First-principles data

Ag2GaAl6 (space group C2/m), (100) surface, 8.5 Å film
functional: hybrid DFT (HSE06)
density of states within about 0.2 eV of the Fermi level: 0.322 states/eV per atom

Co3Si(101) surface (space group #140), 4.0-Å-thick slab
functional: hybrid DFT (HSE06)
density of states within about 0.2 eV of the Fermi level: 0.218 states/eV per atom
spin polarisation near the Fermi level: 13.24 %
largest spin moment on one atom: 1.984 μB

Nb2Ru (space group #164)
functional: MS-PBEl
density of states within about 0.2 eV of the Fermi level: 0.439 states/eV per atom

Pt4CuSn(100) surface (space group #12), 8.8-Å-thick slab
functional: HSE03+SOC
density of states within about 0.2 eV of the Fermi level: 0.447 states/eV per atom